Simulation summary

We ran LAK on r2SCAN geometries on a Ga atom (bonded to 4 O at 1.80 to 1.90 Å) in amorphous Ga-Zn oxide (Ga:Zn = 1:1) (defect-free, quenched sample 2) (remark: such values missed their lab check; a learned potential made the glass) and found that its quadrupole coupling C_Q of ⁷¹Ga is 14.6 MHz.